Simulation summary

Sb + Cs system (two neutral atoms in free space), classical trajectories on the repulsive branch of the lowest potential curve found, Sb impinging on stationary Cs, laboratory impact energy / scalar-relativistic r2SCAN (remark: not checked against measurements) / nuclear stopping cross section (at 192 eV) 601 eV Å² / nuclear stopping cross section (at 575 eV) 1120 eV Å² / nuclear stopping cross section (at 1916 eV) 2070 eV Å² / nuclear stopping cross section (at 5748 eV) 3280 eV Å²
Na + Xe system (two neutral atoms in free space), classical trajectories on the repulsive branch of the lowest potential curve found, Xe impinging on stationary Na, laboratory impact energy / scalar-relativistic r2SCAN (remark: not checked against measurements) / nuclear stopping cross section (at 671 eV) 665 eV Å² / nuclear stopping cross section (at 2013 eV) 1160 eV Å² / nuclear stopping cross section (at 6711 eV) 1920 eV Å²
Kr + Te system (two neutral atoms in free space), classical trajectories on the repulsive branch of the lowest potential curve found, Te impinging on stationary Kr, laboratory impact energy / scalar-relativistic r2SCAN (remark: not checked against measurements) / nuclear stopping cross section (at 252 eV) 659 eV Å² / nuclear stopping cross section (at 757 eV) 1210 eV Å² / nuclear stopping cross section (at 2523 eV) 2210 eV Å² / nuclear stopping cross section (at 7568 eV) 3450 eV Å²
F + Cu system (two neutral atoms in free space), classical trajectories on the repulsive branch of the lowest potential curve found, F impinging on stationary Cu, laboratory impact energy / scalar-relativistic r2SCAN (remark: not checked against measurements) / nuclear stopping cross section (at 130 eV) 106 eV Å² / nuclear stopping cross section (at 390 eV) 183 eV Å² / nuclear stopping cross section (at 1299 eV) 297 eV Å² / nuclear stopping cross section (at 3897 eV) 411 eV Å²
He + Li system (two neutral atoms in free space), classical trajectories on the repulsive branch of the lowest potential curve found, Li impinging on stationary He, laboratory impact energy / scalar-relativistic r2SCAN (remark: not checked against measurements) / nuclear stopping cross section (at 273 eV) 58.7 eV Å² / nuclear stopping cross section (at 820 eV) 52.3 eV Å² / nuclear stopping cross section (at 2734 eV) 36.8 eV Å²
B + Ge system (two neutral atoms in free space), classical trajectories on the repulsive branch of the lowest potential curve found, B impinging on stationary Ge, laboratory impact energy / scalar-relativistic r2SCAN (remark: not checked against measurements) / nuclear stopping cross section (at 115 eV) 53.4 eV Å² / nuclear stopping cross section (at 345 eV) 85.8 eV Å² / nuclear stopping cross section (at 1149 eV) 130 eV Å² / nuclear stopping cross section (at 3447 eV) 155 eV Å²
an isolated pair of neutral Cl and Nb atoms, lowest electronic state found, classical scattering by the repulsive part of the potential, Nb striking Cl at rest, by laboratory energy / scalar-relativistic r2SCAN (remark: not checked against measurements) / nuclear stopping cross section (at 362 eV) 578 eV Å² / nuclear stopping cross section (at 1086 eV) 1050 eV Å² / nuclear stopping cross section (at 3621 eV) 1750 eV Å² / nuclear stopping cross section (at 10862 eV) 2520 eV Å²
K + Ga system (two neutral atoms in free space), classical trajectories on the repulsive branch of the lowest potential curve found, K impinging on stationary Ga, laboratory impact energy / scalar-relativistic r2SCAN (remark: not checked against measurements) / nuclear stopping cross section (at 156 eV) 262 eV Å² / nuclear stopping cross section (at 468 eV) 448 eV Å² / nuclear stopping cross section (at 1561 eV) 754 eV Å² / nuclear stopping cross section (at 4682 eV) 1110 eV Å²
Fe + Lu system (two neutral atoms in free space), classical trajectories on the repulsive branch of the lowest potential curve found, Lu impinging on stationary Fe, laboratory impact energy / scalar-relativistic r2SCAN (remark: not checked against measurements) / nuclear stopping cross section (at 413 eV) 571 eV Å² / nuclear stopping cross section (at 1240 eV) 1140 eV Å² / nuclear stopping cross section (at 4133 eV) 2260 eV Å² / nuclear stopping cross section (at 12399 eV) 3770 eV Å²
Tc + Cs system (two neutral atoms in free space), classical trajectories on the repulsive branch of the lowest potential curve found, Cs impinging on stationary Tc, laboratory impact energy / scalar-relativistic r2SCAN (remark: not checked against measurements) / nuclear stopping cross section (at 236 eV) 635 eV Å² / nuclear stopping cross section (at 707 eV) 1230 eV Å² / nuclear stopping cross section (at 2357 eV) 2270 eV Å² / nuclear stopping cross section (at 7072 eV) 3690 eV Å²
F + Hg system (two neutral atoms in free space), classical trajectories on the repulsive branch of the lowest potential curve found, F impinging on stationary Hg, laboratory impact energy / scalar-relativistic r2SCAN (remark: not checked against measurements) / nuclear stopping cross section (at 109 eV) 58.3 eV Å² / nuclear stopping cross section (at 328 eV) 106 eV Å² / nuclear stopping cross section (at 1095 eV) 184 eV Å² / nuclear stopping cross section (at 3284 eV) 270 eV Å²
an isolated pair of neutral Ge and Cs atoms, lowest electronic state found, classical scattering by the repulsive part of the potential, Ge striking Cs at rest, by laboratory energy / scalar-relativistic r2SCAN (remark: not checked against measurements) / nuclear stopping cross section (at 155 eV) 362 eV Å² / nuclear stopping cross section (at 464 eV) 661 eV Å² / nuclear stopping cross section (at 1546 eV) 1210 eV Å² / nuclear stopping cross section (at 4639 eV) 1900 eV Å²
an isolated pair of neutral Br and Zr atoms, lowest electronic state found, classical scattering by the repulsive part of the potential, Zr striking Br at rest, by laboratory energy / scalar-relativistic r2SCAN (remark: not checked against measurements) / nuclear stopping cross section (at 214 eV) 516 eV Å² / nuclear stopping cross section (at 643 eV) 945 eV Å² / nuclear stopping cross section (at 2142 eV) 1640 eV Å² / nuclear stopping cross section (at 6425 eV) 2610 eV Å²
an isolated pair of neutral Br and Hf atoms, lowest electronic state found, classical scattering by the repulsive part of the potential, Hf striking Br at rest, by laboratory energy / scalar-relativistic r2SCAN (remark: not checked against measurements) / nuclear stopping cross section (at 323 eV) 680 eV Å² / nuclear stopping cross section (at 970 eV) 1290 eV Å² / nuclear stopping cross section (at 3234 eV) 2390 eV Å² / nuclear stopping cross section (at 9701 eV) 4020 eV Å²
Na + Sc system (two neutral atoms in free space), classical trajectories on the repulsive branch of the lowest potential curve found, Na impinging on stationary Sc, laboratory impact energy / scalar-relativistic r2SCAN (remark: not checked against measurements) / nuclear stopping cross section (at 151 eV) 197 eV Å² / nuclear stopping cross section (at 453 eV) 303 eV Å² / nuclear stopping cross section (at 1511 eV) 467 eV Å² / nuclear stopping cross section (at 4534 eV) 593 eV Å²
Mo + Hf system (two neutral atoms in free space), classical trajectories on the repulsive branch of the lowest potential curve found, Hf impinging on stationary Mo, laboratory impact energy / scalar-relativistic r2SCAN (remark: not checked against measurements) / nuclear stopping cross section (at 286 eV) 603 eV Å² / nuclear stopping cross section (at 858 eV) 1220 eV Å² / nuclear stopping cross section (at 2860 eV) 2430 eV Å² / nuclear stopping cross section (at 8581 eV) 4090 eV Å²
Al + Se system (two neutral atoms in free space), classical trajectories on the repulsive branch of the lowest potential curve found, Se impinging on stationary Al, laboratory impact energy / scalar-relativistic r2SCAN (remark: not checked against measurements; the basis may hold a barely bound electron too tightly) / nuclear stopping cross section (at 3927 eV) 1420 eV Å² / nuclear stopping cross section (at 11781 eV) 1950 eV Å²
Mg + Cl system (two neutral atoms in free space), classical trajectories on the repulsive branch of the lowest potential curve found, Cl impinging on stationary Mg, laboratory impact energy / scalar-relativistic r2SCAN (remark: not checked against measurements) / nuclear stopping cross section (at 246 eV) 340 eV Å² / nuclear stopping cross section (at 738 eV) 529 eV Å² / nuclear stopping cross section (at 2459 eV) 814 eV Å² / nuclear stopping cross section (at 7376 eV) 979 eV Å²
Mg + Cu system (two neutral atoms in free space), classical trajectories on the repulsive branch of the lowest potential curve found, Cu impinging on stationary Mg, laboratory impact energy / scalar-relativistic r2SCAN (remark: not checked against measurements) / nuclear stopping cross section (at 361 eV) 406 eV Å² / nuclear stopping cross section (at 1084 eV) 726 eV Å² / nuclear stopping cross section (at 3615 eV) 1160 eV Å² / nuclear stopping cross section (at 10844 eV) 1590 eV Å²
an isolated pair of neutral Sn and Re atoms, lowest electronic state found, classical scattering by the repulsive part of the potential, Sn striking Re at rest, by laboratory energy / scalar-relativistic r2SCAN (remark: not checked against measurements) / nuclear stopping cross section (at 164 eV) 436 eV Å² / nuclear stopping cross section (at 491 eV) 846 eV Å² / nuclear stopping cross section (at 1638 eV) 1620 eV Å² / nuclear stopping cross section (at 4913 eV) 2750 eV Å²
an isolated pair of neutral Mg and Mo atoms, lowest electronic state found, classical scattering by the repulsive part of the potential, Mo striking Mg at rest, by laboratory energy / scalar-relativistic r2SCAN (remark: not checked against measurements) / nuclear stopping cross section (at 495 eV) 588 eV Å² / nuclear stopping cross section (at 1484 eV) 995 eV Å² / nuclear stopping cross section (at 4948 eV) 1600 eV Å² / nuclear stopping cross section (at 14843 eV) 2270 eV Å²
Al + Ru system (two neutral atoms in free space), classical trajectories on the repulsive branch of the lowest potential curve found, Al impinging on stationary Ru, laboratory impact energy / scalar-relativistic r2SCAN (remark: not checked against measurements) / nuclear stopping cross section (at 127 eV) 151 eV Å² / nuclear stopping cross section (at 380 eV) 275 eV Å² / nuclear stopping cross section (at 1267 eV) 452 eV Å² / nuclear stopping cross section (at 3801 eV) 650 eV Å²
B + Lu system (two neutral atoms in free space), classical trajectories on the repulsive branch of the lowest potential curve found, B impinging on stationary Lu, laboratory impact energy / scalar-relativistic r2SCAN (remark: not checked against measurements) / nuclear stopping cross section (at 106 eV) 28.6 eV Å² / nuclear stopping cross section (at 319 eV) 50.2 eV Å² / nuclear stopping cross section (at 1062 eV) 80.4 eV Å² / nuclear stopping cross section (at 3185 eV) 110 eV Å²
P + Rh system (two neutral atoms in free space), classical trajectories on the repulsive branch of the lowest potential curve found, Rh impinging on stationary P, laboratory impact energy / scalar-relativistic r2SCAN (remark: not checked against measurements) / nuclear stopping cross section (at 432 eV) 552 eV Å² / nuclear stopping cross section (at 1297 eV) 1050 eV Å² / nuclear stopping cross section (at 4322 eV) 1810 eV Å² / nuclear stopping cross section (at 12967 eV) 2620 eV Å²
Al + Zr system (two neutral atoms in free space), classical trajectories on the repulsive branch of the lowest potential curve found, Zr impinging on stationary Al, laboratory impact energy / scalar-relativistic r2SCAN (remark: not checked against measurements) / nuclear stopping cross section (at 438 eV) 592 eV Å² / nuclear stopping cross section (at 1314 eV) 1010 eV Å² / nuclear stopping cross section (at 4381 eV) 1600 eV Å² / nuclear stopping cross section (at 13143 eV) 2260 eV Å²
He + Hg system (two neutral atoms in free space), classical trajectories on the repulsive branch of the lowest potential curve found, Hg impinging on stationary He, laboratory impact energy / scalar-relativistic r2SCAN (remark: not checked against measurements) / nuclear stopping cross section (at 5112 eV) 365 eV Å² / nuclear stopping cross section (at 15335 eV) 565 eV Å² / nuclear stopping cross section (at 51115 eV) 815 eV Å² / nuclear stopping cross section (at 153346 eV) 974 eV Å²
an isolated pair of neutral Si and Br atoms, lowest electronic state found, classical scattering by the repulsive part of the potential, Br striking Si at rest, by laboratory energy / scalar-relativistic r2SCAN (remark: not checked against measurements) / nuclear stopping cross section (at 385 eV) 540 eV Å² / nuclear stopping cross section (at 1154 eV) 911 eV Å² / nuclear stopping cross section (at 3845 eV) 1500 eV Å² / nuclear stopping cross section (at 11535 eV) 2080 eV Å²
isolated neutral V–V diatomic system, lowest electronic state found, classical scattering by the repulsive part of the potential, V striking V at rest, by laboratory energy / scalar-relativistic r2SCAN (remark: not checked against measurements) / nuclear stopping cross section (at 200 eV) 281 eV Å² / nuclear stopping cross section (at 600 eV) 532 eV Å² / nuclear stopping cross section (at 2000 eV) 979 eV Å² / nuclear stopping cross section (at 6000 eV) 1430 eV Å²
Mo + Ta system (two neutral atoms in free space), classical trajectories on the repulsive branch of the lowest potential curve found, Mo impinging on stationary Ta, laboratory impact energy / scalar-relativistic r2SCAN (remark: not checked against measurements) / nuclear stopping cross section (at 153 eV) 320 eV Å² / nuclear stopping cross section (at 459 eV) 656 eV Å² / nuclear stopping cross section (at 1530 eV) 1310 eV Å² / nuclear stopping cross section (at 4591 eV) 2200 eV Å²
Mo + Ru system (two neutral atoms in free space), classical trajectories on the repulsive branch of the lowest potential curve found, Ru impinging on stationary Mo, laboratory impact energy / scalar-relativistic r2SCAN (remark: not checked against measurements) / nuclear stopping cross section (at 205 eV) 450 eV Å² / nuclear stopping cross section (at 616 eV) 915 eV Å² / nuclear stopping cross section (at 2053 eV) 1810 eV Å² / nuclear stopping cross section (at 6160 eV) 2900 eV Å²
Be + Rh system (two neutral atoms in free space), classical trajectories on the repulsive branch of the lowest potential curve found, Rh impinging on stationary Be, laboratory impact energy / scalar-relativistic r2SCAN (remark: not checked against measurements) / nuclear stopping cross section (at 1242 eV) 392 eV Å² / nuclear stopping cross section (at 3726 eV) 658 eV Å² / nuclear stopping cross section (at 12418 eV) 988 eV Å² / nuclear stopping cross section (at 37255 eV) 1250 eV Å²
an isolated pair of neutral Y and Zr atoms, lowest electronic state found, classical scattering by the repulsive part of the potential, Y striking Zr at rest, by laboratory energy / scalar-relativistic r2SCAN (remark: not checked against measurements) / nuclear stopping cross section (at 197 eV) 482 eV Å² / nuclear stopping cross section (at 592 eV) 918 eV Å² / nuclear stopping cross section (at 1975 eV) 1640 eV Å² / nuclear stopping cross section (at 5924 eV) 2540 eV Å²